Computed values

According to DFT-LDA, Ni2Al3 (space group I4/mmm) (remark: doubtful: it includes the strain energy of another functional's geometry) has a formation energy of -0.55 eV/atom. Experimentally, Ni2Al3 (δ, P-3m1) has a formation enthalpy of -282.6 kJ/mol, or -0.5858 eV/atom.

According to PET-OMat-S (machine-learned potential), AgCuAuInBi2 (space group Pmm2) (1 + 1 superlattice) has an elastic Debye temperature of 132.1 K.